## HfCrF6 (Fm-3m)
PBEsol results
magnetization M: 0.50 μB per atom

## vanadium(III) oxychloride, 2D sheet
PW91 results
magnetization M: 0.67 μB per atom

## MnWO4 (P2/c), +4.5% biaxial strain in the (100) plane, other dimensions held
PBE results
magnetization M: 0.83 μB per atom

## NiCoFe2 (P4/mmm), under uniaxial strain of -2.25% in the [100] direction, other dimensions fixed
PBE results
magnetization M: 1.71 μB per atom

## NbV2TiO8 (Cmmm), uniaxial [100] strain of -1%
PBEsol results
magnetization M: 0.25 μB per atom

## MnCoTe2 (P-3m1)
WC results
magnetization M: 0.72 μB per atom

## Pd7Gd2P4 (Pmn2_1)
PBE+U results
magnetization M: 1.10 μB per atom

## Co2Pd (P-3m1)
PBEsol results
magnetization M: 1.26 μB per atom